DFT results

| Compound | Space group | Case | Method | Relative permittivity ε$_r$ (static, AMSET input) | Effective polar-optical-phonon (POP) energy [meV] |
|---|---|---|---|---|---|
| tetragonal InGaTe$_5$ | I-4, no. 82 | temperature: 600, bands: hse06, carriers: electrons, doping: 19 | phonons at Γ and the response to a field (r2SCAN+rVV10) | 22.3 | 18 |
| LiTiPdIn | F-43m | temperature: 600, bands: hse06, carriers: holes, doping: 19 | phonons at Γ and the response to a field (r2SCAN) | 32.4 | 27 |
| monoclinic GeSbTe$_3$ | Pc, no. 7 | - | phonons at Γ and the response to a field (r2SCAN+rVV10) | 22.2 | 11 |
| pyrite-type MgTe2 | Pa-3 | temperature: 600, bands: hse06, carriers: holes, doping: 19 | phonons at Γ and the response to a field (r2SCAN+rVV10) | 12.5 | 31 |
| half-Heusler TaCoSn | - | temperature: 300, bands: hse06, carriers: holes, doping: 19 | phonons at Γ and the response to a field (r2SCAN) | 29.5 | 38 |
| LiCu2VO4 | I-42m | temperature: 600, bands: hse06, carriers: holes, doping: 19 | phonons at Γ and the response to a field (r2SCAN+U) | 9.4 | 54 |
| orthorhombic MgCdSb$_2$ | P2$_1$2$_1$2$_1$, no. 19 | temperature: 900, bands: hse06, carriers: holes, doping: 19 | phonons at Γ and the response to a field (r2SCAN) | 22.7 | 16 |
| cubic KBaYMoO$_6$ | F-43m, no. 216 | temperature: 900, bands: hse06, carriers: electrons, doping: 19 | phonons at Γ and the response to a field (r2SCAN) | 45.8 | 69 |
| tetragonal Cu$_2$AuTaTe$_4$ | P-42m, no. 111 | temperature: 600, bands: hse06, carriers: electrons, doping: 19 | phonons at Γ and the response to a field (r2SCAN) | 9.2 | 13 |
| Na3HTe | P63/mmc | - | phonons at Γ and the response to a field (r2SCAN) | 11.9 | 28 |
| monoclinic AuZn$_2$InSb$_8$ | P2$_1$, no. 4 | temperature: 600, bands: hse06, carriers: holes, doping: 19 | phonons at Γ and the response to a field (r2SCAN) | 17.2 | 13 |